PBE gives ordered VMo0.5W0.5O4 (space group P1, #1) a mean Mo–neighbor distance (7 nearest neighbors) of 2.076 angstrom.